First-principles data

| compound | case | theory | remark | result |
|---|---|---|---|---|
| P42/nmc tetragonal HfO₂, Na on 6.25% of cation sites, compensating O vacancies on 4.69% of O sites | fully relaxed, single Hf₃₀Na₂O₆₁ SQS | r2SCAN+rVV10 | the tetragonal cell is distorted, and is tetragonal only on average | CN_eff(Na) 6.3; mean bond length around Na 2.408 angstrom; CN_eff(Hf) 6.6; mean bond length around Hf 2.128 angstrom; CN_eff(O) 3.4; mean bond length around O 2.137 angstrom |
| Na/Nb co-doped SrTiO₃ perovskite (1 Na replacing Sr and 1 Nb replacing Ti per 8 f.u.) | SG Cm, 1 SQS cell, unstressed | r2SCAN+rVV10 | not checked against measurements | CN_eff(Na) 10.4; largest sodium shift from the ideal position 0.17 angstrom; mean bond distance around Ti 1.947 angstrom; shortest Ti bond length 1.862 angstrom; CN_eff(Ti) 5.8; largest titanium shift from the ideal position 0.13 angstrom |